crystal & space group & method & remark & energy relative to the composition-weighted average of LaAlO$_3$ and LaScO$_3$ in their R$\bar{3}$c forms [meV per atom] \\
\hline
AlScLa$_2$O$_6$ & R$\bar{3}$ & r2SCAN & doubtful: the cell and its end members may not have kept one structure & 8.333 \\